r²SCAN run on cubic Y2O3 (space group Ia-3), substitutional Zr impurity at the Y site complexed with a substitutional Ca impurity at the Y site, in its lowest form at each charge (remark: not checked against measurements) finished: Ω_rel for q = -1 with EF at the valence-band maximum = -2.6 Å³, relaxation volume in charge state -1 with the Fermi level at the conduction band minimum = -6.9 Å³
HSE06 run on m-HfO2, Cu at an interstitial site complexed with a substitutional Lu impurity at the Hf site, in its lowest form at each charge (remark: not checked against measurements) finished: relaxation volume ΔV_rel of the 0 charge state = 10.9 Å³, biaxial strain coefficient of the formation energy, (001) plane, tensile strain positive, charge state q = 0 = -201 meV/%, slope of defect formation energy vs. axial tensile strain, uniaxial stress in the [100] direction, q = 0 = -70 meV/%